At the PBEsol+DMFT level, a neutral lithium vacancy (site 2 of 2) in Li₂AgMnCl₆ (lithium silver manganese chloride) [#1] (30 atoms per supercell) shows a largest lasting moment of a d shell in the paramagnet of 4.207 μB and a largest instantaneous moment of a d shell of 4.295 μB.
According to r²SCAN, gold on the zirconium site in ZrS (zirconium sulfide) [#129] (1-in-16 replacement) has a substitution energy of 2.4 eV.